crystal; space group; case; functional; remark; result
Ru2Al3; I4/mmm; Os2Al3 structure, sheared on the (110) plane in the [1-10] direction, all other stresses zero; RPBE; -; "shear stress based on instantaneous area at a shear strain γ of 1.4% 1.31 GPa; shear stress based on instantaneous area at a shear strain γ of 3.5% 3.29 GPa; shear stress based on instantaneous area at a shear strain γ of 7% 6.56 GPa; shear stress based on instantaneous area at a shear strain γ of 10.5% 9.54 GPa; shear stress based on instantaneous area at a shear strain γ of 14% 12.0 GPa; shear stress based on instantaneous area at a shear strain γ of 15.8% 12.9 GPa"
germanium nitride; P63/m; β-Si3N4 prototype, sheared along [-12-10] on (0001), all other stresses zero; PBEsol; -; "shear stress based on instantaneous area at a shear strain γ of 21% 12.2 GPa; shear stress based on instantaneous area at a shear strain γ of 22.8% 12.8 GPa; shear stress based on instantaneous area at a shear strain γ of 23.2% 12.7 GPa"
platinum dialuminide; Fm-3m; cubic fluorite, shear plane (111), shear direction [1-10], all other σij = 0; RPBE; past the first instability in r2SCAN; "shear stress based on instantaneous area at a shear strain γ of 10.5% 2.67 GPa; shear stress based on instantaneous area at a shear strain γ of 11.4% 2.74 GPa; shear stress based on instantaneous area at a shear strain γ of 12.2% 2.73 GPa; shear stress based on instantaneous area at a shear strain γ of 14% 2.46 GPa"
TiO2; I41/amd; anatase structure, in shear on (011) along [100], other stresses relaxed; RPBE; past the peak, where the crystal may have given way; shear stress based on instantaneous area at a shear strain γ of 17.5% 8.03 GPa